Calculated properties

With DFT (r2SCAN), we obtain for Cu2PdCoN [P4/mmm] (ε_biax = -4.5% in the (001) plane) (remark: doubtful: the cells may be in different spin or electronic states, so their differences needn't come from the stated change) an elastic strain energy of 31.74 meV per atom. With DFT (PBEsol), we obtain for TiZnB [P-3m1] a calculated E_gap of 0.0 eV. With hybrid DFT (HSE06), we obtain for Al3Cu2 [P-3m1] ([11-20], [0001] shear strain component = +1.2%) a calculated E_gap of 0.0 eV. With LDA (VWN), we obtain for Ti2CuGe [P4/mmm] (+1% biaxial strain in the (001) plane) an average DOS within approximately ±0.2 eV of the Fermi level of 1.022 states/eV per atom and an average electron speed at the Fermi level of 2.438 10⁵ m/s.